* enargite-type copper thiophosphate, S-site Sb (SbS) (site 1 of 3), 1 in 16: DFT-r2SCAN net spin moment of the cell 1 μB, largest spin moment on one atom 0.181 μB
* Ag2CdSiSe4 [I-42m], Sb substituting for Cd, 1 in 4: B3LYP (remark: doubtful) net spin moment of the cell 0.250 μB, largest spin moment on one atom 0.099 μB
* Mg2GeO4 [Fd-3m], P substituting for O, 1 in 32: DFT (LDA) net spin moment of the cell 1 μB, largest spin moment on one atom 0.805 μB
* In8Te2Se3S3 [Pm], In-site Ge (GeIn) (site 3 of 8), 1 in 16: SOGGA11 (remark: doubtful: the moment doesn't fit the electron count, so bands are partly filled on this k-mesh) net spin moment of the cell 0.537 μB, largest spin moment on one atom 0.080 μB
* double perovskite MgLa2GeO6, Mg-site Au (AuMg), 1 in 7: TASK net spin moment of the cell 0.998 μB, largest spin moment on one atom 0.508 μB
* SnS2 [I41/amd], Rh substituting for Sn, 1 in 8: WC (remark: doubtful) net spin moment of the cell 0.001 μB, largest spin moment on one atom 0.000 μB
* CaV2O5 [P21/m], vanadium-site Pb (Pb_V), 1 in 8: DFT-PBEsol (remark: doubtful: the cell isn't fully relaxed) net spin moment of the cell 2.954 μB, largest spin moment on one atom 0.697 μB
* kesterite copper zinc germanium sulfide, Ge-site P (PGe), 1 in 5: DFT-PBEsol (remark: doubtful: the moment doesn't fit the electron count, so bands are partly filled on this k-mesh) net spin moment of the cell 0.629 μB, largest spin moment on one atom 0.084 μB
* KMnCl3 [P-1], Cr substituting for Mn, 1 in 6: DFT (LDA) net spin moment of the cell 1 μB, largest spin moment on one atom 4.698 μB
* Zr2TiS6 [P-3m1], neutral missing Zr atom (VZr), 36-atom cell: B3PW91 (remark: doubtful) net spin moment of the cell 0.500 μB, largest spin moment on one atom 0.077 μB
* magnesium hexafluorozirconate [Fm-3m], Zr-site Nb (NbZr), 1 in 4: DFT-r2SCAN net spin moment of the cell 1 μB
* 6H-Ba4Ta2O9 [P63/m], Ta-site Pb (PbTa), 1 in 4: DFT-PBEsol net spin moment of the cell 0.999 μB, largest spin moment on one atom 0.156 μB
* ε-InSe [P-6m2], Al substituting for Se (site 1 of 2), 1 in 16: optB86b-vdW (remark: doubtful: the moment doesn't fit the electron count, so bands are partly filled on this k-mesh) net spin moment of the cell 0.659 μB, largest spin moment on one atom 0.054 μB
* ordered K0.8Na0.2At [R-3m], At-site Te (TeAt) (site 2 of 3), 1 in 15: rMS-RPBEl net spin moment of the cell 1.001 μB, largest spin moment on one atom 0.431 μB
* NbSi7N8O4 [P1], middle pair: BEEF-vdW net spin moment of the cell 2 μB, largest spin moment on one atom 0.735 μB
* Hg2Zn4S5Se [P3m1], neutral missing Hg atom (VHg) (site 2 of 2), 36-atom cell: rev-vdW-DF2 (remark: doubtful: the moment doesn't fit the electron count, so bands are partly filled on this k-mesh) net spin moment of the cell 0.751 μB, largest spin moment on one atom 0.092 μB
* Mn2Cr3FeO8 [R-3m], neutral missing Mn atom (VMn), 28-atom cell: DFT-PBEsol (remark: doubtful: the moment doesn't fit the electron count, so bands are partly filled on this k-mesh) net spin moment of the cell 8.041 μB, largest spin moment on one atom 3.779 μB
* mercuric oxide [C2/c], Hg-site Ag (AgHg), 1 in 18: MS0 net spin moment of the cell 0.999 μB, largest spin moment on one atom 0.422 μB
* HfSi2C3 [P3m1], Al substituting for Si (site 4 of 4), 6.25% Al: DFT (LDA) (remark: doubtful: the moment doesn't fit the electron count, so bands are partly filled on this k-mesh) net spin moment of the cell 0.683 μB, largest spin moment on one atom 0.045 μB
* CoI3 [C2/m], neutral missing I atom (VI) (site 1 of 2), 32-atom cell: r²SCAN+rVV10 net spin moment of the cell 3 μB, largest spin moment on one atom 1.461 μB
* tetragonal strontium titanate, Ti-site Au (AuTi), 1 in 8: WC (remark: doubtful) net spin moment of the cell 0.070 μB, largest spin moment on one atom 0.027 μB
* M'-YTaO4 [P2/c], Na substituting for Ta, 12.5% Na: DFT-r2SCAN net spin moment of the cell 4 μB, largest spin moment on one atom 0.814 μB
* SnTiO3 [P-1], Ti-site vanadium, 1 in 6: rVV10 (remark: doubtful: it relaxed to a cell whose proportions differ from the given one's by over 8%) net spin moment of the cell 1 μB, largest spin moment on one atom 0.750 μB
* SnAl4O7 [Pmn21], Sn-site Bi (BiSn), 1 in 4: vdW-DF-cx net spin moment of the cell 1 μB
* Sc2MnPt9 [P4/mmm], neutral Mn on the Sc site (MnSc), 24-atom cell: HSEsol net spin moment of the cell 15.96 μB, largest spin moment on one atom 4.374 μB
* GaAl2P3 [P3m1], neutral Al on the P site (AlP) (site 2 of 6), 48-atom cell: OFR2 (remark: doubtful) net spin moment of the cell 0.222 μB, largest spin moment on one atom 0.029 μB
* Ga7Te10 [R32], Te-site Mo (MoTe) (site 2 of 5), 1 in 20: TASK net spin moment of the cell 4 μB, largest spin moment on one atom 3.433 μB
* cesium tetrafluoroborate [Pnma], Cs-site Ra (RaCs), 1 in 4: DFT-HSE06 (remark: doubtful) net spin moment of the cell 0.333 μB, largest spin moment on one atom 0.033 μB
* Pb2SeTe [P4/nmm], neutral Te vacancy, 32-atom cell: AM05 net spin moment of the cell 0.002 μB, largest spin moment on one atom 0.000 μB
* Cd2HgZn3Se6 [P3m1], neutral H interstitial defect (H_i), 36-atom cell: DFT-PBEsol (remark: doubtful: the moment doesn't fit the electron count, so bands are partly filled on this k-mesh) net spin moment of the cell 0.778 μB, largest spin moment on one atom 0.113 μB
* tetragonal barium titanate, neutral missing O atom (VO) (next to 1 Ti), 30-atom cell: SCAN+rVV10 (remark: doubtful) net spin moment of the cell 1.945 μB
* MnGaGe [P4/nmm], Sb substituting for Ge, 1 in 8: DFT (LDA) (remark: doubtful) net spin moment of the cell 21.26 μB